Calculated properties

TiSb3P (Pm), +1% uniaxial strain along [010] / DFT-LDA / cell volume per atom 22.9 Å³/atom